Compound	Space group	System	Theory	Result
ZrHfN2	P4/mmm	(110) surface, 6.8 Å film	PBEsol	mean nearest-neighbour (NN) spacing 2.199 angstrom; slab thickness between the outermost nuclei 4.752 angstrom; minimum interatomic distance 2.119 angstrom
W3Mo2	Fmmm	(010) surface, 4.5 Å film	PBEsol	mean nearest-neighbour (NN) spacing 2.573 angstrom; slab thickness between the outermost nuclei 2.139 angstrom; minimum interatomic distance 2.509 angstrom
Li3Zn2SbO6(010) surface	C2/m, No. 12	film thickness 4.6 Å	PBE	mean nearest-neighbour (NN) spacing 1.965 angstrom; slab thickness between the outermost nuclei 2.821 angstrom; minimum interatomic distance 1.928 angstrom
ordered BiSbSe0.5Te2.5	Pm, No. 6	two-dimensional structure, number of layers: 1	PBE+D3(BJ)	mean nearest-neighbour (NN) spacing 3.024 angstrom; thickness t measured between outermost atomic centres 7.494 angstrom; a 4.254 angstrom; lattice constant b 7.363 angstrom
Zr2CN	R-3m	(11-20) surface, 9.8 Å film	PBEsol	mean nearest-neighbour (NN) spacing 2.217 angstrom; slab thickness between the outermost nuclei 8.109 angstrom; minimum interatomic distance 2.170 angstrom
chalcopyrite zinc tin diphosphide(110) surface	I-42d, No. 122	film thickness 3.9 Å	LDA	mean nearest-neighbour (NN) spacing 2.333 angstrom; slab thickness between the outermost nuclei 2.535 angstrom; minimum interatomic distance 2.278 angstrom
ordered ZnS0.8Se0.2(100) surface	Imm2, No. 44	film thickness 7.7 Å	r²SCAN	mean nearest-neighbour (NN) spacing 2.288 angstrom; slab thickness between the outermost nuclei 6.385 angstrom; minimum interatomic distance 2.257 angstrom
VGaSb(0001) surface	P3112, No. 151	film thickness 4.6 Å	PBEsol	mean nearest-neighbour (NN) spacing 2.514 angstrom; slab thickness between the outermost nuclei 3.238 angstrom; minimum interatomic distance 2.300 angstrom
PdAu(11-20) surface	R-3m, No. 166	film thickness 7.0 Å	LDA	mean nearest-neighbour (NN) spacing 2.703 angstrom; slab thickness between the outermost nuclei 5.531 angstrom; minimum interatomic distance 2.653 angstrom
TiNiSi4(101) surface	P4/mmm, No. 123	film thickness 6.3 Å	r²SCAN	mean nearest-neighbour (NN) spacing 2.353 angstrom; slab thickness between the outermost nuclei 4.693 angstrom; minimum interatomic distance 2.295 angstrom
WMo2(100) surface	Fmmm, No. 69	film thickness 4.7 Å	r²SCAN	mean nearest-neighbour (NN) spacing 2.578 angstrom; slab thickness between the outermost nuclei 2.974 angstrom; minimum interatomic distance 2.507 angstrom
ordered GeS0.2Se0.4Te0.4(010) surface	Cm, No. 8	film thickness 4.0 Å	PBEsol	mean nearest-neighbour (NN) spacing 2.549 angstrom; slab thickness between the outermost nuclei 2.150 angstrom; minimum interatomic distance 2.400 angstrom